First-principles data

rhombohedral YScN₂ (space group R3m, #160), Si substituting for N (SiN) (site 8 of 8), substitution level 1/24 by DFT-r2SCAN → total spin magnetic moment of the cell 1 Bohr magnetons, highest spin magnetic moment among all atomic sites 0.334 Bohr magnetons
rhombohedral InGaAl₂O₆ (space group R3m, #160), Pb substituting for In (PbIn), substitution level 1/4 by DFT-HSE06 (remark: doubtful) → total spin magnetic moment of the cell 0.500 Bohr magnetons, highest spin magnetic moment among all atomic sites 0.151 Bohr magnetons
monoclinic SrHOI (space group C2/m, #12), Rb substituting for Sr (RbSr), substitution level 1/8 by DD-r2SCANH (remark: doubtful) → total spin magnetic moment of the cell 0.500 Bohr magnetons, highest spin magnetic moment among all atomic sites 0.201 Bohr magnetons
triclinic Pb₄AsI₅ (space group P1̄, #2), neutral antisite Pb on the I sublattice (PbI) (site 1 of 3), 30-atom supercell by r2SCAN+rVV10 (remark: doubtful) → total spin magnetic moment of the cell 1 Bohr magnetons, highest spin magnetic moment among all atomic sites 0.391 Bohr magnetons
Hg2Zn2SeTe3 (space group P-4m2), V substituting for Zn, 1 in 8 by r2SCAN+D3(BJ)-ATM → total spin magnetic moment of the cell 2.926 Bohr magnetons, highest spin magnetic moment among all atomic sites 2.526 Bohr magnetons
tetragonal CsKS (space group P4/nmm, #129), neutral Cs vacancy (VCs), 24-atom supercell by r2SCAN+D3(BJ)-ATM → total spin magnetic moment of the cell 0.995 Bohr magnetons, highest spin magnetic moment among all atomic sites 0.136 Bohr magnetons
KAgRuCl6 (space group P312), neutral He interstitial, 27-atom cell by DFT-PBEsol → total spin magnetic moment of the cell 6 Bohr magnetons, highest spin magnetic moment among all atomic sites 1.118 Bohr magnetons
GeAsSe, Si substituting for As in a sheet, 1 in 12 by HISS (remark: doubtful: the k-mesh, or the interpolation on it, may be too coarse) → total spin magnetic moment of the cell 1 Bohr magnetons, highest spin magnetic moment among all atomic sites 0.290 Bohr magnetons
BaH2O7Cl2 (space group C2/c), P substituting for O (site 4 of 4), 1 in 14 by PBEsol+SOC → total spin magnetic moment of the cell 1 Bohr magnetons, highest spin magnetic moment among all atomic sites 0.365 Bohr magnetons, magnitude of the largest atomic orbital magnetic moment 0.003 Bohr magnetons
wolframite-type nickel molybdate, Re substituting for Ni (ReNi), substitution level 1/4 by DFT-PBEsol (remark: not the ground state; doubtful: the moment doesn't fit the electron count, so bands are partly filled on this k-mesh) → total spin magnetic moment of the cell 2.642 Bohr magnetons, highest spin magnetic moment among all atomic sites 1.242 Bohr magnetons
chalcopyrite silver aluminum telluride, Fe substituting for Al (FeAl), 25% Fe doping by PBEsol+U → total spin magnetic moment of the cell 5.001 Bohr magnetons, highest spin magnetic moment among all atomic sites 3.715 Bohr magnetons
triclinic Ga₂Al₂P₃As (space group P1, #1), neutral antisite Ga on the P sublattice (GaP) (site 6 of 6), 32-atom supercell by DFT-r2SCAN (remark: doubtful: the moment doesn't fit the electron count, so bands are partly filled on this k-mesh) → total spin magnetic moment of the cell 1.223 Bohr magnetons, highest spin magnetic moment among all atomic sites 0.222 Bohr magnetons
hexagonal boron nitride, Co substituting for B (CoB), substitution level 1/24 by N12 → total spin magnetic moment of the cell 2 Bohr magnetons, highest spin magnetic moment among all atomic sites 1.398 Bohr magnetons
rhombohedral CrAuF₆ (space group R3̄, #148), neutral Cr vacancy (VCr), 32-atom supercell by DFT-PBEsol → total spin magnetic moment of the cell 4 Bohr magnetons, highest spin magnetic moment among all atomic sites 1.409 Bohr magnetons
monoclinic Co₂Ge₃O₈ (space group C2/m, #12), Al substituting for Ge (AlGe) (site 2 of 2), substitution level 1/6 by r2SCAN+rVV10 → total spin magnetic moment of the cell 13 Bohr magnetons
Ba5Nb4O15 (space group P-3m1), Te substituting for Nb (6-fold site), 1 in 4 by DFT-PBEsol → total spin magnetic moment of the cell 0.999 Bohr magnetons, highest spin magnetic moment among all atomic sites 0.160 Bohr magnetons